{"compound": "monoclinic hafnia", "space_group": "P21/c", "system": "sulfur–carbon defect pair (SO–CO), charge +1, spin 1/2, on the O site with 3 Hf at a mean 2.08 Å and the O site with 3 Hf at a mean 2.08 Å, about C1 symmetry, nucleus: Hf with 6 O at 2.04 to 2.29 Å and 1 S at 2.62 Å, 3.44 Å from the atom with the most spin", "method": "hybrid DFT (HSE06)", "net spin on the atom (in its Voronoi cell) [electrons]": 0.040, "net s spin on the atom (in its PAW sphere) [electrons]": 0.001, "net p spin on the atom (in its PAW sphere) [electrons]": 0.003, "net d spin on the atom (in its PAW sphere) [electrons]": 0.027}
{"compound": "baddeleyite (zirconium dioxide)", "system": "tantalum–nitrogen defect pair (TaZr–NO), charge -1, spin 1/2, on the O site with 4 Zr at a mean 2.21 Å, about C1 symmetry, nucleus: Zr with 7 O at 2.05 to 2.29 Å, 3.48 Å from the atom with the most spin", "method": "PBEsol on HSE06 geometries", "net spin on the atom (in its Voronoi cell) [electrons]": 0.014}
{"compound": "HfZrO4", "space_group": "Pc", "system": "Co on Hf's site, polar orthorhombic phase, Hf and Zr in alternate (001) planes, charge -2, spin 3/2, about C1 symmetry, nucleus: Co with 6 O at 2.08 to 2.28 Å, part of the defect and with the most spin", "method": "r2SCAN on HSE06 geometries", "net spin on the atom (in its Voronoi cell) [electrons]": 2.707}
{"compound": "A-lanthana", "system": "vacancy–strontium defect pair (VO–SrLa), charge 0, spin 1/2, on the O site with 6 La at a mean 2.73 Å, about Cs symmetry, nucleus: La with 6 O at 2.30 to 2.71 Å, 4.12 Å from the atom with the most spin, mean of 2 alike", "method": "PBEsol on HSE06 geometries", "net spin on the atom (in its Voronoi cell) [electrons]": 0.120}
{"compound": "4H-silicon carbide", "system": "magnesium–fluorine defect pair (MgSi–FC), 4H polytype, charge 0, spin 1/2, on the hexagonal site of C and the quasi-cubic site of Si, about C1 symmetry, nucleus: F with 2 Si at 1.80 to 2.03 Å and 1 Mg at 2.06 Å, part of the defect, 2.62 Å from the atom with the most spin", "method": "r2SCAN on HSE06 geometries", "remark": "this charge is never the stable one", "net spin on the atom (in its Voronoi cell) [electrons]": 0.110}